Computed values

Al2 C1 Nb3 [P4<sub>1</sub>32, No. 213]
functional: linear response in r2SCAN
dimensionless e-ph coupling constant: 0.29